Calculated properties

pristine tungsten (110) substrate, C atom (bonded to H, O and C, and to 2 W of the surface) of intact adsorbed benzaldehyde, adsorbed at an areal density of 0.88/nm²
functional: r²SCAN+rVV10
bond length C-H: 1.11 Å
bond length C-O: 1.38 Å
bond length C-C: 1.46 Å
shortest bond length C-W (to the surface): 2.33 Å
longest bond length C-W (to the surface): 2.72 Å
height above the adsorbate-free surface's top heavy atom: 2.0 Å

amorphous HfO<sub>2</sub> surface at a coverage of 6.7 OH per nm², intact adsorbed 3-hexyne, adsorbed at an areal density of 0.84/nm²
functional: r²SCAN on r²SCAN+rVV10 geometries
remark: one small patch, and a learned potential made the glass
shift of the vacuum level by the adsorbate (relative to the adsorbate-free surface): -0.15 eV

t-Hf<sub>0.75</sub>Zr<sub>0.25</sub>O<sub>2</sub>:Mg (P42/nmc) with 3.12% Mg on the cation sublattice and 1.56% charge-compensating V_O on the O sublattice, fully relaxed, single Hf<sub>23</sub>Zr<sub>8</sub>MgO<sub>63</sub> SQS
functional: r²SCAN+rVV10
remark: this method missed its lab check
energy relative to the polar Pca21 phase: 47.4 meV per formula unit

Fe_2 supported on β-Si<sub>3</sub>N<sub>4</sub> (10-10) with 4.5 NH<sub>2</sub> per nm² and 4.5 NH per nm², lowest-energy geometry found, no chemical reaction with the support
functional: PBEsol
remark: the same calculation in r2SCAN+rVV10 missed its lab check; the flat form isn't level
energy per atom relative to the bulk metal: 3.29 eV
binding energy per atom against free atoms (positive if bound): 2.36 eV